Simulation summary

- BaMn2AsP (I4mm): r2SCAN shifted to the HSE06 gap refractive index at 589 nm (across c) 3.64, refractive index at 589 nm (along c) 3.98
- Bi2MnTiO6 (R3): r2SCAN+U shifted to the HSE06 gap refractive index at 589 nm (across c) 2.56, refractive index at 589 nm (along c) 2.43
- monoclinic Al1 Se3 Y1 (Pm, monoclinic): r2SCAN+rVV10 shifted to the HSE06 gap refractive index at 589 nm (at 51° from a) 2.33, refractive index at 589 nm (at 26° from c) 2.43, refractive index at 589 nm (along b) 2.54
- orthorhombic La4 O2 S12 Ti5 (Amm2, orthorhombic): r2SCAN shifted to the HSE06 gap refractive index at 589 nm (along a) 2.85, refractive index at 589 nm (along b) 2.75, refractive index at 589 nm (along c) 2.70
- monoclinic Ho1 O7 Si2 Tb1 (C2, monoclinic): r2SCAN shifted to the HSE06 gap refractive index at 589 nm (at 3° from c) 1.70, refractive index at 589 nm (along b) 1.74, refractive index at 589 nm (nearly perpendicular to the bc plane) 1.75
- inverse spinel NiGa₂O₄ (P4₁22, tetragonal): r2SCAN+U shifted to the HSE06 gap refractive index at 589 nm (across c) 1.97, refractive index at 589 nm (along c) 1.96
- Cs3PbCd2Br9 (P-3m1): r2SCAN+rVV10 shifted to the HSE06 gap refractive index at 589 nm (across c) 2.05, refractive index at 589 nm (along c) 2.06
- triclinic Rb₂W₂O₃(O₂)₄·3H₂O (P-1, triclinic): r2SCAN shifted to the HSE06 gap refractive index at 589 nm (at 30° from b) 1.72, refractive index at 589 nm (at 49° from c) 1.76, refractive index at 589 nm (at 41° from c) 1.78
- rhombohedral Ag1 Al1 Se2 (R-3m, rhombohedral): r2SCAN shifted to the HSE06 gap refractive index at 589 nm (across c) 2.80, refractive index at 589 nm (along c) 3.06 [expt.: Ag1 Al1 Se2 (chalcopyrite, I-42d): refractive index = 2.47]
- triclinic Br8 Cu2 K1 Mo1 (P-1, triclinic): r2SCAN+U+rVV10 shifted to the HSE06 gap refractive index at 589 nm (at 24° from b) 1.79, refractive index at 589 nm (at 26° from a) 1.99, refractive index at 589 nm (at 42° from c) 2.44
- monoclinic Br8 Na1 Pb2 Y1 (P2/m, monoclinic): r2SCAN shifted to the HSE06 gap with spin–orbit coupling refractive index at 589 nm (at 38° from c) 2.13, refractive index at 589 nm (at 39° from a) 2.15, refractive index at 589 nm (along b) 2.15
- tetragonal Cs1 Po4 Rb2 Ta1 (I-42m, tetragonal): r2SCAN+rVV10 shifted to the HSE06 gap refractive index at 589 nm (across c) 2.95, refractive index at 589 nm (along c) 2.91
- AgAuSe (Cmcm): r2SCAN shifted to the HSE06 gap refractive index at 589 nm (along a) 3.34, refractive index at 589 nm (along b) 3.45, refractive index at 589 nm (along c) 3.38
- RbYMnTe3 (Cmcm): r2SCAN+rVV10 shifted to the HSE06 gap refractive index at 589 nm (along a) 2.95, refractive index at 589 nm (along b) 2.59, refractive index at 589 nm (along c) 3.01
- monoclinic Au2 La1 O16 S4 (C2/m, monoclinic): r2SCAN shifted to the HSE06 gap refractive index at 589 nm (at 13° from a) 1.69, refractive index at 589 nm (at 32° from c) 1.94, refractive index at 589 nm (along b) 2.12
- rhombohedral Ag1 As1 Se2 (R-3m, rhombohedral): r2SCAN shifted to the HSE06 gap refractive index at 589 nm (across c) 6.73, refractive index at 589 nm (along c) 6.63
- C2H5NS (P21/c): r2SCAN+rVV10 shifted to the HSE06 gap refractive index at 589 nm (perpendicular to the bc plane) 1.65, refractive index at 589 nm (along c) 1.83, refractive index at 589 nm (along b) 2.01
- rhombohedral Br6 Cr1 Ga1 In2 (R-3, rhombohedral): r2SCAN+U+rVV10 shifted to the HSE06 gap refractive index at 589 nm (across c) 3.20, refractive index at 589 nm (along c) 2.32
- monoclinic Ag2 Te4 Tl2 U1 (C2/m, monoclinic): r2SCAN+rVV10 shifted to the HSE06 gap refractive index at 589 nm (at 18° from c) 3.66, refractive index at 589 nm (at 44° from a) 3.81, refractive index at 589 nm (at 21° from b) 3.83
- Pb2MgPuO8 (Cmmm): r2SCAN shifted to the HSE06 gap refractive index at 589 nm (along a) 2.22, refractive index at 589 nm (along b) 2.20, refractive index at 589 nm (along c) 2.43
- triclinic C₁₂H₁₆Cl₂O₃S (P-1, triclinic): r2SCAN+rVV10 shifted to the HSE06 gap refractive index at 589 nm (at 18° from a) 1.59, refractive index at 589 nm (at 27° from c) 1.75, refractive index at 589 nm (at 27° from b) 1.82
- CsThS2F (P21/m): r2SCAN+rVV10 shifted to the HSE06 gap refractive index at 589 nm (along a) 1.92, refractive index at 589 nm (perpendicular to the ab plane) 2.06, refractive index at 589 nm (along b) 2.19
- trigonal Ac3 Co2 Na1 O9 (P321, trigonal): r2SCAN+U shifted to the HSE06 gap refractive index at 589 nm (across c) 2.72, refractive index at 589 nm (along c) 2.69
- triclinic Rb1 S2 Se1 Sn1 (P-1, triclinic): r2SCAN+rVV10 shifted to the HSE06 gap refractive index at 589 nm (at 4° from b) 2.33, refractive index at 589 nm (at 22° from a) 2.55, refractive index at 589 nm (at 46° from c) 2.65
- tetragonal Ca1 Cr2 O6 S2 Sr4 (P-4m2, tetragonal): r2SCAN shifted to the HSE06 gap refractive index at 589 nm (across c) 2.06, refractive index at 589 nm (along c) 2.08
- HgInAlTe4 (I-4): r2SCAN shifted to the HSE06 gap with spin–orbit coupling refractive index at 589 nm (across c) 3.70, refractive index at 589 nm (along c) 3.54
- monoclinic Cl6 Cu1 K1 V1 (C2, monoclinic): r2SCAN+U+rVV10 shifted to the HSE06 gap refractive index at 589 nm (at 33° from c) 1.75, refractive index at 589 nm (at 37° from a) 1.93, refractive index at 589 nm (along b) 1.96
- monoclinic Cs₃NpO₄(OH)₂·3H₂O (C2/c, monoclinic): r2SCAN shifted to the HSE06 gap with spin–orbit coupling refractive index at 589 nm (at 6° from a) 1.62, refractive index at 589 nm (along b) 1.71, refractive index at 589 nm (nearly perpendicular to the ab plane) 1.76
- triclinic B1 Co1 H1 O9 P2 Pb1 (P-1, triclinic): r2SCAN+U shifted to the HSE06 gap refractive index at 589 nm (perpendicular to the ac plane) 1.77, refractive index at 589 nm (at 4° from c) 1.77, refractive index at 589 nm (nearly perpendicular to the bc plane) 1.79
- triclinic Br6 Cu1 Rb1 Y1 (P1, triclinic): r2SCAN+rVV10 shifted to the HSE06 gap refractive index at 589 nm (at 29° from c) 1.89, refractive index at 589 nm (at 53° from b) 2.03, refractive index at 589 nm (at 23° from a) 2.18
- Mg2MnI6 (P-31m): r2SCAN+U+rVV10 shifted to the HSE06 gap refractive index at 589 nm (across c) 2.17, refractive index at 589 nm (along c) 2.12
- triclinic C₃₀H₂₆MnN₄O₄S₂ (P-1, triclinic): r2SCAN+rVV10 shifted to the HSE06 gap refractive index at 589 nm (at 41° from b) 1.73, refractive index at 589 nm (at 35° from a) 1.90, refractive index at 589 nm (at 43° from c) 2.17